Task: estimate the LDA result for Au3AgK4C8 (Fmmm) (remark: doubtful: it includes the strain energy of another functional's geometry).
Answer: E_mix (ref. KAgC2 and KAuC2, both P42/mmc) -3.239 meV per atom

Q: What does LDA give for AuAg3K4C8 (Fmmm) (remark: doubtful: it includes the strain energy of another functional's geometry)?
A: The E_mix (ref. KAgC2 and KAuC2, both P42/mmc) is -1.745 meV per atom.